Hf0.5Zr0.5O2 (polar orthorhombic Pca2₁) doped with Zn on 3.12% of the cation sublattice and charge-balanced by vacancies on 1.56% of O sites, biaxially strained (0%) (111) film, single Zr16Hf15ZnO63 SQS, coherent polarization reversal by exchange of the polar and nonpolar spacer layers by r2SCAN+rVV10 => mean travel of the anions relative to the cations 0.546 Å, effective charge of an anion over its travel -1.96 e
surface step Si3H8(ads) → SiH3SiH2(ads) + SiH3(ads) on Co/Si-terminated CoSi(100) with a preadsorbed Cl coverage of 8.5 nm⁻², surface cell area 1.17 nm² by harmonic transition-state theory on r2SCAN+rVV10//rev-vdW-DF2 (remark: the same calculation in rev-vdW-DF2 missed its lab check on clean surfaces' barriers; the surface itself rearranges; it may split as it lands; the energy of spin polarization is rev-vdW-DF2's; no saddle, and the path may rise further; the slab's lower magnetic state isn't used) => log10 of the forward rate constant in s⁻¹ (200 °C) -18.0, log10 of the forward rate constant in s⁻¹ (300 °C) -12.4, log10 of the forward rate constant in s⁻¹ (400 °C) -8.5
a single In adatom on Cu(100) by transition-state theory on RPBE with r2SCAN+rVV10's prefactor (remark: the same calculation in r2SCAN+rVV10 missed its lab check on barriers) => rate per path of hopping in the easiest direction (25 °C) 1.7e+09 s⁻¹, rate per path of hopping in the easiest direction (100 °C) 7.3e+09 s⁻¹, rate per path of hopping in the easiest direction (250 °C) 3.7e+10 s⁻¹, rate per path of hopping in the easiest direction (400 °C) 9.2e+10 s⁻¹
polar orthorhombic (Pca21) HfO2 with Ba on 6.25% of the cation sites and compensating vacancies on 3.12% of the O sites, (111) film at -2% biaxial strain, one quasi-random Hf30Ba2O62 cell, single domain, axis 1 the long one and 3 along the polarization as counted from fluorite by DFT (LDA) (remark: not checked against measurements) => elastic constant C11 414 GPa, elastic constant C22 341 GPa, elastic constant C33 333 GPa, elastic constant C23 113 GPa, elastic constant C13 133 GPa, elastic constant C12 166 GPa
gaseous AgCl(PMe3), name: chloro(trimethylphosphine)silver by binary-encounter-Bethe (BEB) theory on G0W0 levels//ωB97X-D3(BJ) (remark: not checked against measurements) => peak total electron-impact ionization cross section 22.7 Å², electron energy at the peak of the ionization cross section 72 eV
Al(N(CH3)2)3 adsorbed on Al-terminated RuAl(100) precovered with 1.9 Me-amd per nm², 1.61 nm² cell, Me-amd: N,N'-dimethylacetamidinate by optB88-vdW//rev-vdW-DF2 (remark: the same calculation in rev-vdW-DF2 missed its lab check on clean surfaces) => adsorption energy (negative if bound) -2.85 eV, change in adsorption energy from the clean surface (positive if weaker) 0.20 eV
diamond cubic Si, In–Cr complex (In_Si–Cr_i), charge 0, spin 5/2, about C3v symmetry, nucleus: Si with 4 Si at 2.32 to 2.36 Å, 4.82 Å from the atom with the most spin, mean of 3 alike by PBEsol on HSE06 geometries => net spin on the atom (in its Voronoi cell) 0.029 electrons
rutile TiO2 with 1 Ti replaced by Er and 1 O by F in a supercell of 8 formula units, energetically preferred among the configurations studied, no residual stress, space group No. 8 (Cm), a ≤ b (ideal rutile host axes), monodomain at 0 K with strain held fixed by DFT (LDA) (remark: the same calculation in r2SCAN+rVV10 missed its lab check; functionals disagree on how polar it is; the cell is polar, so this may be a frozen ferroelectric's response; undoped rutile TiO2 comes out much too soft) => mean static permittivity 71.9, static permittivity along a 74.8, static permittivity along b 74.8, static permittivity along c 66.0
Ge,Ce-codoped polar orthorhombic Hf0.5Zr0.5O2 (Pca2₁) with 3.12% Ge and 3.12% Ce on the cation sites, σ = 0, Hf15Zr15GeCeO64 SQS (one configuration), monodomain, direction 1 = longest axis, direction 3 = +P defined from the fluorite structure by DFT-r2SCAN (remark: not checked against measurements) => piezoelectric constant e33 -1.48 C/m², piezoelectric constant e31 -2.05 C/m², piezoelectric constant e32 -1.67 C/m², piezoelectric constant e15 -0.33 C/m², piezoelectric constant e24 0.73 C/m²
Si3H8 on tetragonal MoSi2(112), Si-terminated, precovered with C6H6 (1.8 nm⁻²), surface cell area 1.65 nm² by rev-vdW-DF2 => longest Si-H bond length within the adsorbate 1.50 Å, longest Si-Si bond length within the adsorbate 2.35 Å
diamond (C), Cd substitutional (CdC), charge +1, spin 3/2, about Td symmetry, nucleus: Cd with 12 C at 1.92 to 2.58 Å, part of the defect, 1.92 Å from the atom with the most spin by DFT-HSE06 (remark: the isotropic part lacks core polarization) => isotropic ¹¹¹Cd hyperfine coupling a 452 MHz, axial ¹¹¹Cd hyperfine coupling b (A∥ = a + 2b) 0.00 MHz
monoclinic ZrO2, Tc substituting for Zr (TcZr), total magnetic moment 0 μB for q = +3 and 1 μB for q = +2 by DD-r2SCAN (remark: such values missed their lab check) => emission width at 0 K (electron capture at charge +3) 0.54 eV